First-principles data

| compound | symmetry | system | theory | remark | result |
|---|---|---|---|---|---|
| ScNbP | Pnma | - | r2SCAN meta-GGA | - | cell volume per atom 17.1 Å^3/atom |
| Mg2Al2S5 | P-3m1 | - | r2SCAN meta-GGA | - | electron-phonon coupling strength calculated with r2SCAN at a hole concentration of 0.05 per atom 0.304; logarithmic average phonon frequency ω_log at 0.05 holes per atom in r2SCAN 17.6 meV; r2SCAN superconducting transition temperature from anisotropic theory with 0.05 holes per atom 0.1 K; r2SCAN-calculated critical temperature for superconductivity at a hole doping level of 0.05 per atom 0.0 K |
| LaB2C2 | P4/mbm | - | DFT (PBEsol) | - | bulk modulus K 173 GPa |
| MgAl2GeN4 | I-42m | - | a model fitted to full electron-phonon transport (PBEsol, on bands fitted to HSE06's, with spin-orbit coupling) | - | optimized power factor S²σ for electron doping (directional mean, model calibrated on full matrix elements) 37 μW/(cm K²) |
| hexaboron monoxide | R-3m | - | a photodiode's simulation (drift-diffusion, with HSE06's gap and AMSET on r2SCAN's bands) | - | PD bandwidth 35.30 GHz; bandwidth-efficiency product (BEP) 35.30 GHz; saturation current density J_sat 2052.9 A/cm²; QE at 248 nm 100 % |
| In3Se4 | I-42m | (111) facet | r2SCAN+rVV10 | - | γ_surf 0.28 J/m2 |
| Pb2HfZrO6 | R3 | carriers: holes | HSE06 hybrid DFT | - | smallest eigenvalue of the HSE06 hole effective mass tensor 0.89 m_0; maximum effective mass of holes over all directions with the HSE06 hybrid functional 0.90 m_0; assured DOS mass md* for holes from HSE06 2.24 m_0; HSE06 hole complexity factor 3.9; assured hole Fermi surface complexity factor (HSE06) 3.9; minimum vertical separation between the two highest valence bands near the VBM (HSE06) 0.59 eV |
| Ruddlesden-Popper dibarium stannate | - | - | AMSET without the carriers' screening of phonons (r2SCAN's bands fitted to HSE06's, with spin-orbit coupling) | - | AMSET-calculated electron mobility μe at 900 K 8 cm²/(V s); AMSET power factor at 900 K and optimal electron doping 1.9 μW/(cm K²); S (AMSET, ne = 10¹⁹ cm⁻³, T = 900 K) -303 uV/K; peak n-type ZT at 900 K with an assumed lattice thermal conductivity 0.15; second-best-axis μn at 900 K computed with AMSET 8 cm²/(V s); 1/τ_POP (electrons, pure crystal, 900 K) 545.9 per ps |
| HfCu6Al6 | Immm | - | r2SCAN, from the optical spectrum | - | Drude plasma energy ħω_p 5.15 eV |
| Ti3V2O9 | C2/c | - | Boltzmann equation in r2SCAN+U | without scattering by spins | κL,max/κL,min at 300 K from the r²SCAN+U phonon BTE 1.09; r2SCAN+U BTE phonon thermal conductivity κph in the direction of poorest heat conduction at 300 K 6.36 W/(m·K); average lattice thermal conductivity at 300 K (r2SCAN+U) 6.57 W/(m·K) |
| lithium aluminum ditelluride | I-42d | temperature: 300, mass of: Li, mass: 63.5 | Boltzmann equation in r2SCAN+rVV10, with Li's mass set to 63.5 | - | share of κ_lat due to interband phonon tunnelling at 300 K (r2SCAN, Boltzmann equation, mass substitution on one element) 2.18 %; relative weight of four-phonon processes in the scattering of heat-conducting phonons at 300 K after changing the mass of one atomic species (r2SCAN Boltzmann transport) 14.4 %; Λ50 at 300 K (phonon BTE, r2SCAN, mass of one element changed) 79.5 nm; κL along a at 300 K (BTE, r2SCAN, one element's mass modified) 3.45 W/(m·K); κL along b at 300 K (r2SCAN, phonon BTE, modified mass for one element) 3.45 W/(m·K); lattice thermal conductivity along the c axis at 300 K (BTE, r2SCAN, one element's mass modified) 4.12 W/(m·K) |
| ScSbO3 | R3m | - | r2SCAN meta-GGA | - | ε_inf 4.36; min ω_opt(Γ) 191 cm^-1; highest Γ-point phonon frequency including LO–TO splitting 705 cm^-1; average frequency ω_avg of the polar lattice vibrations 328 cm^-1 |